InGaAl₄As₆ (space group C222, No. 21) (-1.2% biaxial strain in the (001) plane) was studied in HSE06@PBE, where its calculated smallest direct gap equals 1.964 eV.